compound; symmetry; functional; result
tetragonal CdMgO₂; P4/nmm; r2SCAN+rVV10; density of electronic states g(E) within roughly 0.2 eV on either side of the Fermi level 0.092 states/eV per atom
Be2Ta; Fd-3m; PET-OMAD-S (machine-learned potential); frequency of the lowest Γ-point optical mode (negative values denote imaginary frequencies) 159.2 cm⁻¹